According to optB88-vdW, double perovskite AgCs2AsBr6 has a Poisson's ratio (Hill average) of 0.308, a longitudinal speed of sound in a polycrystal of 3.093 km/s, a transverse speed of sound in a polycrystal of 1.630 km/s and an elastic Debye temperature of 168.0 K.
According to DFT-PBEsol, Re2WMoO12 (rhenium tungsten molybdenum oxide) [P4mm, no. 99] ((001) biaxial strain, ε∥ = +1.6%, ε⊥ = 0) has a calculated band gap of 0.0 eV.
According to GFN1-xTB (tight binding), NbWMo2Se8 (niobium tungsten molybdenum selenide) [Pmm2, no. 25] (-1.5% isotropic strain within the (010) plane) has a density of states within about 0.4 eV of the Fermi level of 0.315 states/eV per atom, an energy relative to the unstrained cell of 4.145 meV/atom and a mean in-plane stress, positive in tension of -2.466 GPa.
At the DFT-PBE level, SnC6 [P6/mmm] shows a volume of 17 Å³/atom.
At the PET-MAD-S 1.6 (machine-learned potential) level, Al2Ga2P3As [Pm, no. 6] (+3.6% [100] uniaxial strain) shows a volume of 21 Å³/atom.
According to DFT-PBEsol, Li2AgAl intermetallic [F-43m, no. 216] (constrained to the Li2AgIn lattice) has an elastic constant C44 of 37.94 GPa, a Poisson's ratio (Hill average) of 0.206, a longitudinal speed of sound in a polycrystal of 4.121 km/s, a transverse speed of sound in a polycrystal of 2.508 km/s and an elastic Debye temperature of 320.8 K.
At the rev-vdW-DF2 level, Ta2O5 (tantalum oxide) [Pmmn, no. 59] shows a hole mass (harmonic mean over directions) of 2.180 m_e.
According to DFT-PBEsol, LiNbO3-type SnMnO3 (-1% isotropic strain within the (0001) plane) (remark: doubtful: differences from other cells or methods may come from unequal k-meshes, smearings or other settings) has a largest spin moment on one atom of 3.872 μB.
At the MACE-MPA-0 (machine-learned potential) level, K2W3O9 (potassium tungsten oxide) [P-3m1, no. 164] (-0.5% [11-20] uniaxial strain) shows an energy relative to the unstrained cell of 0.202 meV/atom and a uniaxial stress, positive in tension of -0.963 GPa.
According to SevenNet-0 (machine-learned potential), Sn3Ge4Se4Te3 [R3m] has a formation energy of -0.3 eV/atom.
At the DFT-PBEsol level, CoPtAl2 intermetallic [P4/mmm, no. 123] shows a Drude plasma energy (in the basal plane) of 6.241 eV, a Drude plasma energy (along c) of 5.112 eV, a resistivity times mean free path, ρλ (mean over directions) of 10.97 10⁻¹⁶ Ω m², a resistivity times mean free path, ρλ (in the basal plane) of 9.891 10⁻¹⁶ Ω m², a resistivity times mean free path, ρλ (along c) of 14.04 10⁻¹⁶ Ω m² and a Poisson's ratio (Hill average) of 0.342.
According to DFT (LDA), an isolated sheet of GaS (gallium sulfide) (+1.5% in-plane biaxial strain) (remark: doubtful) has a hole mass (harmonic mean over directions) of 2.672 m_e.
According to DFT-PBE, MgGeN2 [P3m1] (on the lattice of MgSiN2) (remark: doubtful) has a hole mass (harmonic mean over directions) of 0.685 m_e.
According to DFT-PBE, Ti5C2N3 [I4/mmm] has a volume of 10 Å³/atom.
According to HSE06@PBE, BaSb2O6 [P-31m, no. 162] has a calculated band gap of 4.7 eV.
At the DFT-PBE level, MgCd3Zn4O8 [P3m1] (+2.25% biaxial strain in the (0001) plane) shows a lattice constant a of 3.474 Å, a lattice constant c of 21.97 Å, a density of 5.433 g/cm³, a mean distance to the nearest neighbour of 2.040 Å, a shortest distance from Zn to its first shell of neighbours of 1.984 Å and a longest distance from Zn to its first shell of neighbours of 2.081 Å.
According to DFT-PBE, Al2Ir intermetallic [P4/mmm, no. 123] has a density of states within about 0.2 eV of the Fermi level of 0.330 states/eV per atom.
According to DFT-PBE, VAg3 intermetallic [Pm-3m, no. 221] (under uniaxial strain of +1% in the [111] direction, other dimensions fixed) has a density of states within about 0.2 eV of the Fermi level of 0.692 states/eV per atom, a mean Fermi velocity of 3.331 10⁵ m/s, a spin polarisation near the Fermi level of 38.89 %, a largest spin moment on one atom of 2.773 μB, an energy relative to the unstrained cell of 0.797 meV/atom and a uniaxial stress, positive in tension of 1.468 GPa.
According to DFT-PBEsol, an isolated sheet of WSnS3Se has a density of states within about 0.2 eV of the Fermi level of 0.229 states/eV per atom.
At the DFT-PBEsol level, GaAlO3 [R32] (R32 order with 12% unlike pairs) shows an energy relative to the R-3 order of 6.762 meV/atom.
At the DFT-r2SCAN level, PtGe4 (platinum germanide) [Ccce, no. 68] shows a volume of 18 Å³/atom.
At the DFT-PBE level, TaRuNi2 [P4/mmm] shows an elastic constant C13 of 173.3 GPa, an elastic constant C33 of 330.8 GPa, an elastic constant C44 of 147.4 GPa, a Drude plasma energy (mean over directions) of 4.100 eV, a Drude plasma energy (in the basal plane) of 3.713 eV and a Drude plasma energy (along c) of 4.780 eV.
At the vdW-DF2 level, Ga5P3As2 [R3m, no. 160] (-2.25% isotropic strain within the (0001) plane) shows a volume of 23 Å³/atom.
At the DFT (LDA) level, Ta2CP [P6_3/mmc, no. 194] shows a volume of 13 Å³/atom.